- NbFe2B4 (Immm, #71): BEEF-vdW (remark: doubtful: it includes the strain energy of another functional's geometry) formation energy from the elements -0.50 eV/atom